formula	symmetry	method	remark	ω_max(Γ) [cm-1]
rhombohedral AgCu3	R-3m	DFT (PBEsol)	without LO-TO splitting	260
Sr3Au2Ga4	C2/m	MACE-MPA-0 (machine-learned potential)	without LO-TO splitting	153
Nb3Ge2	P4/mbm	PET-OMat-S (machine-learned potential)	without LO-TO splitting	276
Cd2ZnWO6	P21/c	DFT (PBEsol)	without LO-TO splitting	783
tetragonal Pt2Ni5	I4/mmm	SevenNet-l3i5 (machine-learned potential)	without LO-TO splitting	281
tetragonal V8Mo	I4/mmm	PET-MAD-S 1.6 (machine-learned potential)	without LO-TO splitting	263
LuHOSe	P21/m	DFT (PBEsol)	without LO-TO splitting	3441
hexagonal HfZrSn	P-62m	DFT (PBEsol)	without LO-TO splitting	222
orthorhombic Hg3SSe2	Cmc2_1	DFT (PBEsol)	without LO-TO splitting	260
Ta3MoGa2C2	P3m1	PET-MAD-S 1.6 (machine-learned potential)	without LO-TO splitting	616
tetragonal Y2CoAl4Ge2	I4/mmm	SevenNet-0 (machine-learned potential)	without LO-TO splitting	326
BeZnS2	Pna21	PET-OMAD-S (machine-learned potential)	without LO-TO splitting	575
Hf2SSe3	Pmn21	rVV10	without LO-TO splitting	284
La2PtSi2	C2/m	DFT (PBEsol)	without LO-TO splitting	404
monoclinic FrRbO4	C2/m	DFT (PBEsol)	without LO-TO splitting	1186
tetragonal BiTeS2O	P4/nmm	DFT (PBEsol)	without LO-TO splitting	455